| compound | system | functional | remark | mean static electronic polarizability [Å³] |
|---|---|---|---|---|
| gaseous Ni(OH)(dmap) | name: (1-dimethylamino-2-propoxo)(hydroxo)nickel | ωB97M-V without VV10//ωB97X-D3(BJ) | not checked against measurements | 15.5 |